HISS run on HfO2 (Pca21), Ti on Hf's site, net spin 1 μB at charge +1 and 0 μB at charge 0 (remark: the same atoms are lower as another defect; such values missed their lab check) finished: E(q = +1, R_eq of q = 0) − E(q = +1, R_eq of q = +1) = 1.37 eV, Huang-Rhys parameter for charge state +1, from the relaxed geometry of charge state 0 = 41, effective harmonic phonon energy of the q = +1 potential energy curve in the +1/0 configuration coordinate diagram = 28 meV, E(q = 0, R_eq of q = +1) − E(q = 0, R_eq of q = 0) = 1.47 eV, Huang-Rhys parameter for charge state 0, from the relaxed geometry of charge state +1 = 43, effective harmonic phonon energy of the q = 0 potential energy curve in the +1/0 configuration coordinate diagram = 30 meV
HSE06 hybrid DFT run on beta-Si3N4 (P63/m), Ge on N's site, on the N site with 3 Si neighbours at a mean 1.74 Å, net spin 0 μB at charge +3 and 1 μB at charge +2, in a metastable form at charge +2 (remark: it has rearranged away from the named sites; one charge is never the lowest (negative U); such values missed their lab check) finished: E(q = +3, R_eq of q = +2) − E(q = +3, R_eq of q = +3) = 1.08 eV, Huang-Rhys parameter for charge state +3, from the relaxed geometry of charge state +2 = 48, effective harmonic phonon energy of the q = +3 potential energy curve in the +3/+2 configuration coordinate diagram = 19 meV, E(q = +2, R_eq of q = +3) − E(q = +2, R_eq of q = +2) = 1.26 eV, Huang-Rhys parameter for charge state +2, from the relaxed geometry of charge state +3 = 44, effective harmonic phonon energy of the q = +2 potential energy curve in the +3/+2 configuration coordinate diagram = 25 meV